rev-vdW-DF2 with HSE06 band edges predicts that F on Se's site in zinc-blende ZnSe in F-43m (with the pure elements as reservoirs) (remark: not checked against measurements) has an E$_{form}$ (E$_{F}$ at midgap) of -1.16 eV and an energetically most favorable charge state, Fermi level halfway between VBM and CBM of 1 e.
HSE06 gives the $\mathrm{Be_{Ge}}$ defect in diamond-cubic Ge (chemical potentials referenced to the elemental phases) (remark: an unsure finite-size correction; not checked against measurements) an E$_{form}$ (E$_{F}$ at midgap) of 0.66 eV, an energetically most favorable charge state, Fermi level halfway between VBM and CBM of -2 e and a formation energy E$_{f}$ of the defect with charge -2 for a Fermi level at the top of the valence band of 1.42 eV.
rev-vdW-DF2 with HSE06 band edges gives the $\mathrm{As_{O}}$ defect in tetragonal ZrO$_{2}$ (chemical potentials referenced to the elemental phases) (remark: an unsure finite-size correction; not checked against measurements) an E$_{form}$ (E$_{F}$ at midgap) of 7.07 eV and an energetically most favorable charge state, Fermi level halfway between VBM and CBM of 5 e.
r2SCAN with HSE06 band edges predicts that the $\mathrm{Ni_{i}}$ defect in ordered Ge$_{0.25}$Si$_{0.75}$ in P-4m2 (ordered structure, atoms exchanged with the bulk elements) (remark: a lower state may be missing; not checked against measurements) has an E$_{form}$ (E$_{F}$ at midgap) of 0.88 eV and an energetically most favorable charge state, Fermi level halfway between VBM and CBM of 0.00 e.
rev-vdW-DF2 with HSE06 band edges gives the $\mathrm{Cu_{Hf}}$ defect in o-HfO$_{2}$ in Pca2$_{1}$ (chemical potentials referenced to the elemental phases) (remark: not checked against measurements) an E$_{form}$ (E$_{F}$ at midgap) of 8.80 eV and an energetically most favorable charge state, Fermi level halfway between VBM and CBM of -2 e.
rev-vdW-DF2 with HSE06 band edges predicts that the $\mathrm{Fe_{i}}$ defect in Si-I (chemical potentials referenced to the elemental phases) (remark: a lower state may be missing; not checked against measurements) has an E$_{form}$ (E$_{F}$ at midgap) of 1.46 eV and an energetically most favorable charge state, Fermi level halfway between VBM and CBM of 0.00 e.
rev-vdW-DF2 with HSE06 band edges predicts that the $\mathrm{W_{Zr}}$ defect in ordered Hf$_{0.5}$Zr$_{0.5}$O$_{2}$ in P2$_{1}$ (ordered structure, atoms exchanged with the bulk elements) (remark: not checked against measurements) has an E$_{form}$ (E$_{F}$ at midgap) of 4.94 eV and an energetically most favorable charge state, Fermi level halfway between VBM and CBM of 2 e.
rev-vdW-DF2 with HSE06 band edges gives the $\mathrm{K_{Mg}}$ defect in rock-salt MgO (chemical potentials referenced to the elemental phases) (remark: not checked against measurements) an E$_{form}$ (E$_{F}$ at midgap) of 5.49 eV and an energetically most favorable charge state, Fermi level halfway between VBM and CBM of -1 e.
r2SCAN with HSE06 band edges predicts that the $\mathrm{N_{O}}$ defect in β-Ga$_{2}$O$_{3}$ in C2/m (at the 4i position with 3 Ga nearest neighbours, average bond length 1.87 Å, with elemental reservoirs) (remark: not checked against measurements) has an E$_{form}$ (E$_{F}$ at midgap) of 4.35 eV and an energetically most favorable charge state, Fermi level halfway between VBM and CBM of 0.00 e.
HSE06 gives the $\mathrm{H_{C}}$ defect in 4H-SiC (at the 2a Wyckoff position, CN = 4 (Si), d$_{avg}$ = 1.89 Å, Δμ$_{i}$ = 0 for all exchanged species, referenced to the pure elements) (remark: not checked against measurements) an E$_{form}$ (E$_{F}$ at midgap) of 4.52 eV, an energetically most favorable charge state, Fermi level halfway between VBM and CBM of 1 e, a formation energy E$_{f}$ of the defect with charge +3 for a Fermi level at the top of the valence band of 1.26 eV, a formation energy E$_{f}$ of the defect with charge +1 for a Fermi level at the top of the valence band of 2.95 eV, a formation energy E$_{f}$ of the defect with charge 0 for a Fermi level at the top of the valence band of 4.93 eV and a formation energy E$_{f}$ of the defect with charge -1 for a Fermi level at the top of the valence band of 7.54 eV.
HSE06 gives the $\mathrm{Ti_{W}}$ defect in 2H-WSe$_{2}$ (chemical potentials referenced to the elemental phases) (remark: a hybrid suits this metal reservoir poorly; not checked against measurements) an E$_{form}$ (E$_{F}$ at midgap) of -1.30 eV, an energetically most favorable charge state, Fermi level halfway between VBM and CBM of -1 e, a formation energy E$_{f}$ of the defect with charge -1 for a Fermi level at the top of the valence band of -0.55 eV and a formation energy E$_{f}$ of the defect with charge -2 for a Fermi level at the top of the valence band of 0.27 eV.
rev-vdW-DF2 with HSE06 band edges gives Zn on Ti's site in rutile TiO2 in P42/mnm (with the pure elements as reservoirs) (remark: not checked against measurements) an E$_{form}$ (E$_{F}$ at midgap) of 6.04 eV and an energetically most favorable charge state, Fermi level halfway between VBM and CBM of -2 e.